DFT results

At the rev-vdW-DF2 level, Co_Mo–V_S complex in free-standing monolayer 2H-MoS2 (remark: not checked against measurements) shows a pairing energy (neutral defects, isolated defects minus complex) of 1.92 eV.

At the r2SCAN+rVV10 level, a vacancy of Sn beside a vacancy of S in free-standing monolayer 1T-SnS2 (remark: depends on the cell's size; not checked against measurements) shows a pairing energy (neutral defects, isolated defects minus complex) of 2.09 eV.

According to HSE06, a freestanding 2H-phase WS2 monolayer with two neighboring S vacancies in the same S plane (remark: not checked against measurements) has a pairing energy (neutral defects, isolated defects minus complex) of 0.00 eV.

At the r2SCAN+rVV10 level, Ta on Mo's site beside an adatom of H in free-standing monolayer 2H-MoSe2 (remark: the same atoms are lower as another defect; not checked against measurements) shows a pairing energy (neutral defects, isolated defects minus complex) of 1.24 eV.

At the r2SCAN+rVV10 level, a complex of two neighboring O_Se defects, one in each Se plane, in free-standing single-layer 2H-WSe2 (remark: not checked against measurements) shows a pairing energy (neutral defects, isolated defects minus complex) of 0.22 eV.

At the HSE06 level, O_B–V_N complex in free-standing monolayer h-BN (remark: the same atoms are lower as another defect; not checked against measurements) shows a pairing energy (neutral defects, isolated defects minus complex) of 6.52 eV.

At the HSE06 level, double vacancy of adjoining Mo and Te sites in an unsupported 2H-phase MoTe2 monolayer (remark: not checked against measurements) shows a pairing energy (neutral defects, isolated defects minus complex) of 1.88 eV.

According to PBEsol, V_Al-V_Lu divacancy in Al2Lu (Fd-3m) (remark: not checked against measurements) has a pairing energy (Al vacancy and Lu vacancy, isolated defects minus complex) of 0.21 eV.

At the RPBE level, Ti-Si divacancy in TiSi (Pnma) (remark: not checked against measurements) shows a pairing energy (Si vacancy and Ti vacancy, isolated defects minus complex) of 0.79 eV.

At the RPBE level, Ti_Si-V_Si pair in Ti5Si3 (P63/mcm) (remark: not checked against measurements) shows a pairing energy (Si vacancy and Ti on Si's site, isolated defects minus complex) of 0.29 eV.

According to r2SCAN, Si on Zr's site paired with one Zr vacancy in ZrSi2 (Cmcm) (remark: not checked against measurements) has a pairing energy (Zr vacancy and Si on Zr's site, isolated defects minus complex) of 0.11 eV.

At the PBEsol level, Al_Ni-V_Ni pair in Ni5Al3 (Cmmm) (with the a axis shorter than b) (remark: not checked against measurements) shows a pairing energy (Ni vacancy and Al on Ni's site, isolated defects minus complex) of 0.06 eV.

According to HSE06, an adjacent top–bottom Se vacancy pair in free-standing monolayer 1T-SnSe2 (remark: depends on the cell's size; not checked against measurements) has a pairing energy (neutral defects, isolated defects minus complex) of 1.01 eV.

According to RPBE, Ni_Si-V_Si pair in NiSi (Pnma) (remark: not checked against measurements; its lowest form is Ni vacancy plus 2 × Ni on Si's site) has a pairing energy (Ni vacancy and 2 × Ni on Si's site, isolated defects minus complex) of 1.44 eV.

At the r2SCAN level, Sc on Si's site paired with one Si vacancy in ScSi (Cmcm) (remark: not checked against measurements; uses lower magnetic states in which it wasn't relaxed) shows a pairing energy (Si vacancy and Sc on Si's site, isolated defects minus complex) of 1.28 eV.

At the PBEsol level, V_Sc-V_Al divacancy in ScAl (Pm-3m) (remark: not checked against measurements) shows a pairing energy (Al vacancy and Sc vacancy, isolated defects minus complex) of -0.04 eV.